First-principles data

When FeCo₁₀B₃ (Fm-3m, no. 225) is calculated with r²SCAN, the energy of formation is -0.08 eV/atom.
When a Cs₂AgNbS₄(001) slab (Fddd, no. 70) is calculated with r2SCAN+rVV10, the surface energy is 0.19 J/m2.
When MgBeTe₂ (I-42d, no. 122) is calculated with the RPA on a second structure type (on r2SCAN's orbitals), the relative energy of the α-NaFeO2-type form by the RPA is 333 meV per atom and the absolute RPA energy difference from the α-NaFeO2-type form is 333 meV per atom.
When the (110) surface of Zr2RhAu3 (P4mm) is calculated with r²SCAN, the work function is 4.40 eV.
We ran r2SCAN+rVV10 on NaBaPS4 (P21/m) and found that its volume is 26.3 Å³/atom.
When Cs₂PaSe₃ (Cmcm, no. 63) is calculated with r²SCAN, the lead of parallel spins with both orders on one structure is -0.9 meV per magnetic atom, the change of the lead of parallel spins for each 1% more volume is -0.04 meV per magnetic atom, the size of the moments with parallel spins over that in the opposed order is 1.00 and the excess volume of parallel spins over the opposed order is -0.01 %.
We ran HSE on MgVP₄O₁₂ (C2/c, no. 15) and found that its calculated least direct gap is 3.92 eV, its density is 2.95 g/cm³ and its energy above competing phases is 9 meV/atom.
We ran r2SCAN+rVV10 on Ag₃AuS₂ (R-3m, no. 166) and found that its net moment is 0.00 μB/atom.